According to r2SCAN, MnRuRhSi (space group F-43m) has an average atomic basin volume of manganese from Bader analysis of 9.3 Å3, an average atomic basin volume of ruthenium from Bader analysis of 15.8 Å3, an average atomic basin volume of rhodium from Bader analysis of 15.7 Å3 and an average atomic basin volume of silicon from Bader analysis of 11.1 Å3. According to r2SCAN+rVV10, C12H8CoN2O6 (space group C2/c, monoclinic) has an average atomic basin volume of nitrogen from Bader analysis of 9.1 Å3, an average atomic basin volume of hydrogen from Bader analysis of 5.6 Å3, an average atomic basin volume of cobalt from Bader analysis of 9.2 Å3, an average atomic basin volume of carbon from Bader analysis of 9.4 Å3 and an average atomic basin volume of oxygen from Bader analysis of 15.3 Å3. According to r2SCAN+rVV10, Rb4Mg3SnCl12 (space group Im-3m, cubic) has an average atomic basin volume of rubidium from Bader analysis of 28.7 Å3, an average atomic basin volume of magnesium from Bader analysis of 5.5 Å3, an average atomic basin volume of tin from Bader analysis of 19.3 Å3 and an average atomic basin volume of chlorine from Bader analysis of 32.0 Å3. At the r2SCAN level, KAg(NO3)4 (space group P21/c, monoclinic) shows an average atomic basin volume of potassium from Bader analysis of 20.7 Å3, an average atomic basin volume of silver from Bader analysis of 15.3 Å3, an average atomic basin volume of nitrogen from Bader analysis of 5.9 Å3 and an average atomic basin volume of oxygen from Bader analysis of 15.7 Å3.